* LiB18N18 (P-3m1), no spin: r2SCAN+D4 mean atomic volume 8.9 Å³ per atom
* (110) MnIrTe surface (F4̄3m, No. 216): r²SCAN vacuum work function 4.44 eV